DFT results

tetragonal potassium lithium oxide (KLiO) (P4/nmm, #129) / r²SCAN+U / heat of formation: -1.48 eV atom⁻¹